Calculated properties

Ba-substituted perovskite SrTiO3 (1 Ba on Sr sites per 4 formula units), (110) film at 0% biaxial strain, space group Pm, pseudocubic axes a ≤ b, single domain at 0 K and fixed strain | LDA (remark: the same calculation in r2SCAN+rVV10 missed its lab check; for one orientation of the dopants; seems to include a switch that may be irreversible; the cell is polar, so this may be a frozen ferroelectric's response; its symmetry isn't settled; omits the quantum motion that keeps real SrTiO3 non-polar) | out-of-plane dielectric constant between fields of ±1 MV/cm 282 | induced polarization along the film normal at E = 1 MV/cm (stiffer bias polarity) 11.79 μC/cm2 | stored energy density at an out-of-plane field of 1 MV/cm in the stiffer direction 4.73 J/cm³
Ruddlesden-Popper-type Sr5Ti4O13, (001) film at -0.5% biaxial strain, space group Ccce, the ideal Ruddlesden-Popper cell's axes a ≤ b, single domain at 0 K and fixed strain | r2SCAN+rVV10 with PBEsol's Born charges and ε∞ (remark: this method missed its lab check) | out-of-plane dielectric constant between fields of ±1 MV/cm 51.8 | change in out-of-plane polarization from 0 to 1 MV/cm 4.50 μC/cm2 | out-of-plane energy storage density at 1 MV/cm 2.24 J/cm³
anatase TiO2 co-doped with 1 Ga and 1 P on Ti sites per 16 formula units, lowest in energy of the arrangements tried, relaxed to σ_ij = 0, P1 space group, ideal anatase frame with a ≤ b, one domain, fixed-strain response at 0 K | PBEsol (remark: the same calculation in r2SCAN+rVV10 missed its lab check; the cell is polar, so this may be a frozen ferroelectric's response) | large-signal permittivity along b over ±1 MV/cm 52.0 | b-axis induced polarization at E = 1 MV/cm (stiffer bias polarity) 4.50 μC/cm2 | b-axis energy storage density (ESD) at 1 MV/cm in the stiffer sense 2.23 J/cm³ | induced polarization along b at 1 MV/cm for the field polarity with the larger response 4.54 μC/cm2 | energy-storage density W at E = 1 MV/cm (E ∥ b, softer polarity) 2.25 J/cm³
rutile TiO2 with 1 Mg for Ti and 1 interstitial Mg in 16 formula units, lowest arrangement found, stress-free, space group Cm, the ideal rutile cell's axes a ≤ b, single domain at 0 K and fixed strain | PBEsol (remark: the same calculation in r2SCAN+rVV10 missed its lab check; the rutile cell can't hold a distortion that may lower it; undoped rutile TiO2 comes out much too soft) | ε_r along c between E = −1 and +1 MV/cm 89.3 | change in c-axis polarization from 0 to 1 MV/cm 7.82 μC/cm2 | ESD at 1 MV/cm along c 3.90 J/cm³
perovskite phase of GdScO3, epitaxial (001) film at +2% misfit strain, P21/m symmetry, a_pc ≤ b_pc, single-domain state at 0 K, strain held fixed | LDA (remark: not checked against measurements) | out-of-plane dielectric constant between fields of ±1 MV/cm 21.2 | change in out-of-plane polarization from 0 to 1 MV/cm 1.79 μC/cm2 | out-of-plane energy storage density at 1 MV/cm 0.89 J/cm³
anatase-phase TiO2 with 1 Zn substituted for Ti and 2 H inserted interstitially in a cell of 8 formula units, lowest in energy of the arrangements tried, relaxed to σ_ij = 0, P1 space group, ideal anatase frame with a ≤ b, one domain, fixed-strain response at 0 K | r2SCAN+rVV10 with PBEsol's Born charges and ε∞ (remark: this method missed its lab check; the cell is polar, so this may be a frozen ferroelectric's response) | effective dielectric constant along the a axis over a ±1 MV/cm field range 66.2 | electric-field-induced polarisation at 1 MV/cm along the stiffer of the ±a directions 5.53 μC/cm2 | dielectric energy density under 1 MV/cm applied in the less polarizable sense along a 2.56 J/cm³ | change in a-axis polarization from 0 to 1 MV/cm for the field polarity with the larger response 6.02 μC/cm2 | a-axis stored energy density U at 1 MV/cm for the softer polarity 2.83 J/cm³
superlattice of alternating (001) layers of anatase TiO2 and GeO2, 2 and 2 cation planes in turn, stress-free, space group P21/m, the ideal anatase cell's axes a ≤ b, single domain at 0 K and fixed strain | PBEsol (remark: the same calculation in r2SCAN+rVV10 missed its lab check) | ε_r (E ⊥ layers, between ±1 MV/cm) 13.2 | induced polarization perpendicular to the layers at E = 1 MV/cm 1.08 μC/cm2 | stored energy density at an out-of-plane field of 1 MV/cm 0.54 J/cm³
anatase-phase TiO2 with 2 Sc substituted for Ti and 1 O atom removed in a cell of 12 formula units, lowest in energy of the arrangements tried, relaxed to σ_ij = 0, P1 space group, ideal anatase frame with a ≤ b, one domain, fixed-strain response at 0 K | LDA (remark: the same calculation in r2SCAN+rVV10 missed its lab check; the cell is polar, so this may be a frozen ferroelectric's response) | large-signal permittivity along b over ±1 MV/cm 43.2 | b-axis induced polarization at E = 1 MV/cm (stiffer bias polarity) 3.14 μC/cm2 | b-axis energy storage density (ESD) at 1 MV/cm in the stiffer sense 1.50 J/cm³ | induced polarization along b at 1 MV/cm for the field polarity with the larger response 4.33 μC/cm2 | energy-storage density W at E = 1 MV/cm (E ∥ b, softer polarity) 2.29 J/cm³
perovskite CaTiO3 with 3 Hf for Ti in 8 formula units, one quasi-random cell, stress-free, space group P1, pseudocubic axes a ≤ b ≤ c, single domain at 0 K and fixed strain | LDA (remark: the same calculation in r2SCAN+rVV10 missed its lab check; seems to include a switch that may be irreversible; the cell is polar, so this may be a frozen ferroelectric's response; r2SCAN+rVV10 overestimates undoped CaTiO3's permittivity) | effective dielectric constant along the a axis over a ±1 MV/cm field range 128 | electric-field-induced polarisation at 1 MV/cm along the stiffer of the ±a directions 6.04 μC/cm2 | dielectric energy density under 1 MV/cm applied in the less polarizable sense along a 2.84 J/cm³ | change in a-axis polarization from 0 to 1 MV/cm for the field polarity with the larger response 16.43 μC/cm2 | a-axis stored energy density U at 1 MV/cm for the softer polarity 6.03 J/cm³
perovskite phase of LaLuO3, epitaxial (001) film at +3% misfit strain, P21/m symmetry, a_pc ≤ b_pc, single-domain state at 0 K, strain held fixed | LDA (remark: not checked against measurements) | out-of-plane dielectric constant between fields of ±1 MV/cm 24.1 | change in out-of-plane polarization from 0 to 1 MV/cm 2.05 μC/cm2 | out-of-plane energy storage density at 1 MV/cm 1.02 J/cm³
TiO2 in its anatase form, monodomain C2/m phase under (101) epitaxial strain of -3%, referred to ideal anatase axes, fixed-strain response at 0 K | LDA (remark: the same calculation in r2SCAN+rVV10 missed its lab check) | out-of-plane dielectric constant between fields of ±1 MV/cm 55.0 | change in out-of-plane polarization from 0 to 1 MV/cm 4.78 μC/cm2 | out-of-plane energy storage density at 1 MV/cm 2.38 J/cm³
Zn/Sb co-substituted rutile TiO2 (1 Zn and 2 Sb per 8 f.u., each replacing one Ti), stress-free orthorhombic cell (Imm2), most stable ordering examined, axes of the rutile prototype with a ≤ b, constant-strain values for one domain at 0 K | r2SCAN+rVV10 with PBEsol's Born charges and ε∞ (remark: this method missed its lab check; the cell is polar, so this may be a frozen ferroelectric's response; undoped rutile TiO2 comes out much too soft) | large-signal permittivity along b over ±1 MV/cm 96.2 | field-induced polarization along b at 1 MV/cm 8.43 μC/cm2 | stored energy density at 1 MV/cm along the b axis 3.63 J/cm³
Ruddlesden-Popper Sr2TiO4 with 4 Ba for Sr in 4 formula units, lowest arrangement found, stress-free, space group P4/nmm, the ideal Ruddlesden-Popper cell's axes a ≤ b, single domain at 0 K and fixed strain | LDA (remark: the same calculation in r2SCAN+rVV10 missed its lab check) | large-signal permittivity along b over ±1 MV/cm 92.3 | field-induced polarization along b at 1 MV/cm 8.09 μC/cm2 | stored energy density at 1 MV/cm along the b axis 3.71 J/cm³
Ruddlesden-Popper Sr2TiO4 with 2 Al for Ti and 1 O vacancy in 4 formula units, lowest arrangement found, stress-free, space group Cmmm, the ideal Ruddlesden-Popper cell's axes a ≤ b, single domain at 0 K and fixed strain | r2SCAN+rVV10 with PBEsol's Born charges and ε∞ (remark: this method missed its lab check) | effective dielectric constant along the a axis over a ±1 MV/cm field range 38.4 | ΔP_a at E = 1 MV/cm 3.31 μC/cm2 | W_st (1 MV/cm, E ∥ a) 1.63 J/cm³
anatase TiO2 with 1 Ga for Ti and 1 Ta for Ti in 16 formula units, lowest arrangement found, stress-free, space group Pmm2, the ideal anatase cell's axes a ≤ b, single domain at 0 K and fixed strain | LDA (remark: the same calculation in r2SCAN+rVV10 missed its lab check) | effective dielectric constant along the a axis over a ±1 MV/cm field range 48.2 | ΔP_a at E = 1 MV/cm 4.18 μC/cm2 | W_st (1 MV/cm, E ∥ a) 2.09 J/cm³
rutile TiO2 with 2 Y for Ti and 1 O vacancy in 8 formula units, lowest arrangement found, (001) film at 0% biaxial strain, space group Imm2, the ideal rutile cell's axes a ≤ b, single domain at 0 K and fixed strain | r2SCAN+rVV10 with PBEsol's Born charges and ε∞ (remark: this method missed its lab check; undoped rutile TiO2 comes out much too soft) | out-of-plane dielectric constant between fields of ±1 MV/cm 44.4 | change in out-of-plane polarization from 0 to 1 MV/cm 3.84 μC/cm2 | out-of-plane energy storage density at 1 MV/cm 1.92 J/cm³
rutile TiO2, (111)-oriented film with 50% of the coherent strain on MoO2, C2/c symmetry, axes of the ideal rutile cell, a ≤ b, monodomain at 0 K and fixed strain | LDA (remark: the same calculation in r2SCAN+rVV10 missed its lab check; undoped rutile TiO2 comes out much too soft) | out-of-plane dielectric constant between fields of ±1 MV/cm 167 | change in out-of-plane polarization from 0 to 1 MV/cm 14.70 μC/cm2 | out-of-plane energy storage density at 1 MV/cm 7.11 J/cm³
Ruddlesden-Popper-type Ba3Ti2O7, (001) film at 0% biaxial strain, space group Fmm2, the ideal Ruddlesden-Popper cell's axes a ≤ b, single domain at 0 K and fixed strain | LDA (remark: the same calculation in r2SCAN+rVV10 missed its lab check; functionals disagree on how polar it is; the cell is polar, so this may be a frozen ferroelectric's response) | out-of-plane dielectric constant between fields of ±1 MV/cm 27.4 | change in out-of-plane polarization from 0 to 1 MV/cm 2.34 μC/cm2 | out-of-plane energy storage density at 1 MV/cm 1.17 J/cm³
rutile TiO2 supercell (8 formula units) with 1 C substituting for Ti, stress-free, space group Cm, the ideal rutile cell's axes a ≤ b, single domain at 0 K and fixed strain | LDA (remark: the same calculation in r2SCAN+rVV10 missed its lab check; the cell is polar, so this may be a frozen ferroelectric's response; undoped rutile TiO2 comes out much too soft) | ε_r along c between E = −1 and +1 MV/cm 86.3 | change in c-axis polarization from 0 to 1 MV/cm 7.56 μC/cm2 | ESD at 1 MV/cm along c 3.74 J/cm³
Al-doped rutile TiO2 with 2 Al replacing Ti and 1 O vacancy per 8 formula units, lowest arrangement found, (110) film strained 50% of the way to the lattice of SnO2, space group P1, the ideal rutile cell's axes a ≤ b, single domain at 0 K and fixed strain | PBEsol (remark: the same calculation in r2SCAN+rVV10 missed its lab check; functionals disagree on whether it's polar; the field probably drives it into or near another form; the cell is polar, so this may be a frozen ferroelectric's response; its symmetry isn't settled; undoped rutile TiO2 comes out much too soft) | out-of-plane dielectric constant between fields of ±1 MV/cm 129 | induced polarization along the film normal at E = 1 MV/cm (stiffer bias polarity) 3.50 μC/cm2 | stored energy density at an out-of-plane field of 1 MV/cm in the stiffer direction 1.66 J/cm³
Al-doped rutile TiO2 with 2 Al replacing Ti and 1 O vacancy per 8 formula units, lowest arrangement found, (100) film at 0% biaxial strain, space group Cm, the ideal rutile cell's axes, single domain at 0 K and fixed strain | LDA (remark: the same calculation in r2SCAN+rVV10 missed its lab check; undoped rutile TiO2 comes out much too soft) | out-of-plane dielectric constant between fields of ±1 MV/cm 31.4 | induced polarization along the film normal at E = 1 MV/cm (stiffer bias polarity) 2.59 μC/cm2 | stored energy density at an out-of-plane field of 1 MV/cm in the stiffer direction 1.28 J/cm³
perovskite phase of PbTiO3, (001) film at -1% biaxial strain, space group Cm, pseudocubic axes a ≤ b, single domain at 0 K and fixed strain | PBEsol (remark: the same calculation in r2SCAN+rVV10 missed its lab check; functionals give different space groups; the field probably drives it into or near another form; the cell is polar, so this may be a frozen ferroelectric's response) | out-of-plane dielectric constant between fields of ±1 MV/cm 206 | induced polarization along the film normal at E = 1 MV/cm (stiffer bias polarity) 12.78 μC/cm2 | stored energy density at an out-of-plane field of 1 MV/cm in the stiffer direction 5.96 J/cm³
rutile TiO2 supercell (8 formula units) with 1 Zr substituting for Ti, (101) film coherently strained to MoO2, space group P1, axes of the ideal rutile cell, single domain at 0 K and constant strain | r2SCAN+rVV10 with PBEsol's Born charges and ε∞ (remark: this method missed its lab check; for one orientation of the dopants; the cell is polar, so this may be a frozen ferroelectric's response; undoped rutile TiO2 comes out much too soft) | out-of-plane dielectric constant between fields of ±1 MV/cm 137 | induced polarization along the film normal at E = 1 MV/cm (stiffer bias polarity) 11.06 μC/cm2 | stored energy density at an out-of-plane field of 1 MV/cm in the stiffer direction 5.31 J/cm³
anatase TiO2 with 1 P for Ti and 1 N for O in 8 formula units, lowest arrangement found, stress-free, space group P1, the ideal anatase cell's axes a ≤ b, single domain at 0 K and fixed strain | LDA (remark: the same calculation in r2SCAN+rVV10 missed its lab check; the cell is polar, so this may be a frozen ferroelectric's response) | large-signal permittivity along b over ±1 MV/cm 48.6 | b-axis induced polarization at E = 1 MV/cm (stiffer bias polarity) 3.99 μC/cm2 | b-axis energy storage density (ESD) at 1 MV/cm in the stiffer sense 1.92 J/cm³ | induced polarization along b at 1 MV/cm for the field polarity with the larger response 4.43 μC/cm2 | energy-storage density W at E = 1 MV/cm (E ∥ b, softer polarity) 2.19 J/cm³
perovskite phase of LaScO3, fully relaxed Pnma, axes a_pc ≤ b_pc ≤ c_pc, single-domain response at 0 K and constant strain | r2SCAN+rVV10 with PBEsol's Born charges and ε∞ (remark: not checked against measurements) | effective dielectric constant along the a axis over a ±1 MV/cm field range 29.7 | ΔP_a at E = 1 MV/cm 2.54 μC/cm2 | W_st (1 MV/cm, E ∥ a) 1.27 J/cm³
rutile TiO2, (100) film strained 50% of the way to the lattice of RhO2, space group Pnn2, the ideal rutile cell's axes, single domain at 0 K and fixed strain | PBEsol (remark: the same calculation in r2SCAN+rVV10 missed its lab check; functionals disagree on whether it's polar; the field probably drives it into or near another form; the cell is polar, so this may be a frozen ferroelectric's response; undoped rutile TiO2 comes out much too soft) | out-of-plane dielectric constant between fields of ±1 MV/cm 362 | change in out-of-plane polarization from 0 to 1 MV/cm 31.93 μC/cm2 | out-of-plane energy storage density at 1 MV/cm 19.12 J/cm³
rutile TiO2, (111)-oriented film with 50% of the coherent strain on IrO2, C2/m symmetry, axes of the ideal rutile cell, a ≤ b, monodomain at 0 K and fixed strain | LDA (remark: the same calculation in r2SCAN+rVV10 missed its lab check; its symmetry isn't settled; undoped rutile TiO2 comes out much too soft) | out-of-plane dielectric constant between fields of ±1 MV/cm 255 | change in out-of-plane polarization from 0 to 1 MV/cm 22.46 μC/cm2 | out-of-plane energy storage density at 1 MV/cm 10.02 J/cm³
perovskite phase of SrTiO3, (111) film at +2% biaxial strain, space group P1, pseudocubic axes a ≤ b ≤ c, single domain at 0 K and fixed strain | LDA (remark: the same calculation in r2SCAN+rVV10 missed its lab check; functionals give different space groups; seems to include a switch that may be irreversible; the cell is polar, so this may be a frozen ferroelectric's response; omits the quantum motion that keeps real SrTiO3 non-polar) | out-of-plane dielectric constant between fields of ±1 MV/cm 328 | induced polarization along the film normal at E = 1 MV/cm (stiffer bias polarity) 23.78 μC/cm2 | stored energy density at an out-of-plane field of 1 MV/cm in the stiffer direction 7.03 J/cm³
MgO in the rock-salt structure, (111) film biaxially strained by -2%, R-3m structure, pseudo-cubic cell with a ≤ b ≤ c, single domain, clamped at constant strain, 0 K | PBEsol (remark: not checked against measurements; r2SCAN+rVV10 misses the rise in permittivity seen in real (Be,Mg)O films) | out-of-plane dielectric constant between fields of ±1 MV/cm 9.23 | change in out-of-plane polarization from 0 to 1 MV/cm 0.73 μC/cm2 | out-of-plane energy storage density at 1 MV/cm 0.36 J/cm³
(La, Al) co-substituted perovskite SrTiO3 (1 La on Sr sites and 1 Al on Ti sites per 4 formula units), +1% biaxially strained (001) film, most favorable arrangement found, P1 structure, a ≤ b in the pseudocubic setting, single-domain fixed-strain response at 0 K | r2SCAN+rVV10 with PBEsol's Born charges and ε∞ (remark: this method missed its lab check; for one orientation of the dopants; the cell is polar, so this may be a frozen ferroelectric's response; omits the quantum motion that keeps real SrTiO3 non-polar) | out-of-plane dielectric constant between fields of ±1 MV/cm 56.7 | induced polarization along the film normal at E = 1 MV/cm (stiffer bias polarity) 4.90 μC/cm2 | stored energy density at an out-of-plane field of 1 MV/cm in the stiffer direction 2.44 J/cm³
perovskite phase of SrTiO3, fully strained (110) film on SrMoO3, space group P1, axes a_pc ≤ b_pc, single domain, T = 0 K, fixed strain | PBEsol (remark: the same calculation in r2SCAN+rVV10 missed its lab check; seems to include a switch that may be irreversible; the cell is polar, so this may be a frozen ferroelectric's response; omits the quantum motion that keeps real SrTiO3 non-polar) | out-of-plane dielectric constant between fields of ±1 MV/cm 288 | induced polarization along the film normal at E = 1 MV/cm (stiffer bias polarity) 25.01 μC/cm2 | stored energy density at an out-of-plane field of 1 MV/cm in the stiffer direction 4.69 J/cm³
Ga-doped rutile TiO2 with 2 Ga replacing Ti and 1 O vacancy per 12 formula units, lowest arrangement found, stress-free, space group Pmm2, the ideal rutile cell's axes a ≤ b, single domain at 0 K and fixed strain | PBEsol (remark: the same calculation in r2SCAN+rVV10 missed its lab check; the cell is polar, so this may be a frozen ferroelectric's response; its symmetry isn't settled; undoped rutile TiO2 comes out much too soft) | ε_r along c between E = −1 and +1 MV/cm 284 | change in c-axis polarization from 0 to 1 MV/cm 25.02 μC/cm2 | ESD at 1 MV/cm along c 7.02 J/cm³